Simulation summary

Calculations on monoclinic BeSi4O9 in Cc, No. 9 with HSE06 yield a least vertical distance from the electrons' band to the next, near its edge, in HSE06, up to 5 eV of 1.58 eV.

Calculations on trigonal PbSb2O6 (lead metaantimonate) in P-31m, No. 162 with HSE06 yield a least vertical distance from the electrons' band to the next, near its edge, in HSE06, up to 5 eV of 2.03 eV.